Q: What does r²SCAN on HSE06 geometries give for an Agᵢ center in beta-Si₃N₄ (charge 0, spin 1/2, about C3h symmetry, nucleus: Ag with 9 N at 2.53 to 2.86 Å and 3 Si at 2.71 Å, part of the defect and with the most spin) (remark: transition-metal guests' couplings missed their lab check; the orbital term is left out, and may be large)?
A: The anisotropic ¹⁰⁷Ag hyperfine constant b (A∥ = a + 2b) is -1.84 MHz.